We ran harmonic transition-state theory on rev-vdW-DF2 on the reaction CH4* → CH3* + H* on Al/Sc-terminated Al3Sc(111) precovered with 8.6 CH3 per nm² (1.16 nm² surface supercell) (remark: this method missed its lab check on clean surfaces' barriers) and found that its log10 k_fwd (s⁻¹) at 200 °C is -9.8, its log10 k_fwd (s⁻¹) at 300 °C is -6.4, its log10 k_fwd (s⁻¹) at 400 °C is -3.9, its log10(k_rev/s⁻¹) at 300 °C, per site at unit coverages is 4.1 and its log10 of the reactive sticking probability at 300 °C, assuming no blocking by the layer is -17.8.
We ran r2SCAN+rVV10 on N2 adsorbed on bare wurtzite ZnO(10-10) (coverage 0.75 per nm², intact) and found that its shortest bond length between an N atom of the adsorbate and an Zn atom of the surface is 2.32 angstrom and its largest change in nitrogen-nitrogen bond length on adsorption is 0.000 angstrom.
We ran r2SCAN molecular dynamics on one impact of a neutral 5 eV H atom on adsorbate-free MgO(100) (incident along the normal, aimed at a point 0.1 Å from the highest Mg atom, on a line that passes 0.10 Å from Mg at the top and 0.09 Å from O 2.1 Å below the top, slab at 0 K) (remark: one trajectory, not a mean) and found that its maximum depth d_max of H below the topmost host atom (negative above it) is -1.02 angstrom, its projectile–Mg d_min over the whole run is 1.09 angstrom, its projectile–O d_min over the whole run is 2.21 angstrom, its max. recoil energy (target Mg atoms) is 0.61 eV and its max. recoil energy (target O atoms) is 0.10 eV.
We ran rev-vdW-DF2 on the reaction MoH2Cp2* → MoH2(Cp)* + (Cp)* on Si-terminated tetragonal MoSi2(112) precovered with 3.6 N(CH3)2 per nm² (1.65 nm² cell) (remark: this method missed its lab check on clean surfaces' barriers; a lower path may have been missed; DFT didn't follow the whole path) and found that its activation energy (E_a) relative to the adsorbed reactant state is 1.73 eV and its energy of the activated complex relative to the reactant in the gas phase is 1.25 eV.
We ran PBEsol on HSE06 geometries on a Ni substitutional on Si in sinoite (disilicon dinitride oxide) (charge +1, spin 5/2, about C1 symmetry, nucleus: N with 2 Si at 1.75 Å and 1 Ni at 1.89 Å, 1.89 Å from the atom with the most spin, mean of 2 alike) and found that its isotropic hyperfine parameter A_iso of ¹⁴N is 9.89 MHz, its dipolar hyperfine coupling T of ¹⁴N (A∥ = A_iso + 2T) is 3.36 MHz, its quadrupolar coupling constant C_Q for nitrogen-14 is 1.18 MHz and its spin density integrated over the atom's Voronoi cell is 0.645 electrons.
When gaseous BMe2 (name: dimethylboron) is calculated with binary-encounter-Bethe (BEB) theory on G0W0 levels//ωB97X-D3(BJ) (remark: not checked against measurements), the total EI cross section (8 eV) is 0.0772 Å², the total EI cross section (10 eV) is 0.389 Å², the total EI cross section (12 eV) is 0.660 Å², the total EI cross section (15 eV) is 1.36 Å², the total EI cross section (20 eV) is 3.45 Å² and the total EI cross section (30 eV) is 6.30 Å².
We ran optB88-vdW//rev-vdW-DF2 on Ir(EtCp)(chd) adsorbed on Ir(211) precovered with 7.7 NH per nm² (1.82 nm² cell, chd: 1,3-cyclohexadiene) (remark: the same calculation in rev-vdW-DF2 missed its lab check on clean surfaces; an adsorbate's ring lies on the surface, and has nearly left its metal) and found that its binding energy to the surface (negative if bound) is -1.82 eV.
When an O atom (bonded to 3 In; 3.58 Å from the defect) at an O vacancy holding one H (charge -1; as H on metal; the missing O was bonded to 2 In and 2 Zn; nearest metals Zn at 1.7 Å, In at 2.2 Å, Zn at 2.3 Å, In at 2.6 Å and Zn at 3.7 Å) in amorphous In-Ga-Zn-O (In:Ga:Zn = 3:1:1) is calculated with HSE06 on r2SCAN geometries (remark: such values missed their lab check; a learned potential made the glass; it may ionize in a larger cell; metals trap two of the electrons, and in HSE06 such forms are almost never as stable as charge +1), the NQCC C_Q for ¹⁷O is 5.37 MHz.
We ran DFT (PBEsol) on a Σ5 (210)[001] symmetric tilt boundary in fcc Cu containing interstitial O (boundary area 0.14 nm² per oxygen atom, laterally clamped tension normal to the boundary at 0 K, bicrystal with 30 sites, least width 3.6 Å, boundary spacing 12 Å, clean bicrystal length as gauge length, tension counted positive) (remark: not fully relaxed; a rearranged structure's, as it has already given way in part) and found that its σ_nn(ε = 30%) is 9.6 GPa.
When the reaction CH3* → CH2* + H* (decomposition of an adsorbed fragment; the group's H moves to a surface Si atom that is bonded to its site, and its C atom bonds to a surface Si atom that is bonded to its site) at neighbouring atoms of two dimers in one row (Si-CH3 and Si-H) on otherwise clean Si(001)-2×1 (2.36 nm² cell) is calculated with r2SCAN+rVV10 (remark: not checked against measurements; a state with two lone dangling bonds may have a lower, spin-polarized form), the E_rxn is 0.20 eV.
When an O atom (bonded to 2 In and 1 Ga; to 3 In and 1 Ga without the defect; 1.94 Å from the defect) at an O vacancy (charge +2; the missing O was bonded to 2 In and 1 Ga; nearest metals In at 2.1 Å, In at 2.7 Å, Ga at 3.0 Å, Ga at 3.0 Å and Ga at 3.2 Å) in amorphous In-Ga mixed oxide with a molar In-to-Ga ratio of 1:1 is calculated with r2SCAN meta-GGA (remark: such values missed their lab check; a learned potential made the glass; includes a lasting rearrangement of the glass), the NQCC C_Q for ¹⁷O is 4.93 MHz and the EFG asymmetry parameter η is 0.42.
When the bound C–vacancy pair, with the vacancy on the Ti site, in titanium diboride in P6/mmm (3 B neighboring C, with off-lattice displacement of host B) is calculated with r2SCAN meta-GGA, the net Bader charge of carbon is -2.20 e and the C Bader volume is 12.0 Å^3.
When the reaction O-WCl5* + H2O → O-WCl4(OH)* + HCl (co-reactant's ligand exchange; following O-H* + WCl6 → O-WCl5* + HCl; the grafted W is bonded to one O of the surface) on α-cristobalite SiO2(101) surface with 4.9 single silanol groups/nm² (1.63 nm² surface cell) is calculated with rev-vdW-DF2//r2SCAN+rVV10 (remark: r2SCAN+rVV10 missed its lab check on barriers), the E_a (from the adsorbed state) is 1.21 eV, the E_TS relative to the separated reactants is 0.48 eV and the reverse energy barrier from the product state before desorption is 0.97 eV.
We ran r2SCAN+rVV10 on a gain peak (mostly the O-H stretch of weakly hydrogen-bonded OH bonded to Ge) in the infrared difference spectrum (after less before, reacting groups only, field normal to the surface, 20 cm-1 line width) of the step O-H* + HfCl4 → O-HfCl3* + HCl on germanium (100)-(2×1) surface with one OH group and one hydrogen atom per dimer and the groups lined up on one side of the row (1.3 nm² supercell) (remark: not checked against measurements; the product may have lower forms) and found that its IR intensity gain per cell, expressed as a single line of equal peak height is 9.1 km/mol.
When borosilicate glass with 4 B per 15 Si and one extra Ag atom (q = 0 e, averaged over the simulation cells) is calculated with DD-PBE0 on r2SCAN geometries (remark: not checked against measurements; the glass is a bond-switching model), the ΔE‡ for 10 Å migration from the lowest-energy site is 0.58 eV.
We ran r2SCAN meta-GGA on an O atom (bonded to 1 In, 1 Ga and 1 Zn; to 2 In, 1 Ga and 1 Zn without the defect; 3.78 Å from the defect) at an O vacancy (charge 0; the missing O was bonded to 3 In and 1 Zn; nearest metals In at 1.9 Å, Zn at 1.9 Å, In at 2.1 Å, In at 3.2 Å and Zn at 3.5 Å) in amorphous In-Ga-Zn-O (In:Ga:Zn = 3:2:1) (remark: such values missed their lab check; a learned potential made the glass; it may ionize in a larger cell) and found that its NQCC C_Q for ¹⁷O is 4.38 MHz and its EFG asymmetry parameter η is 0.81.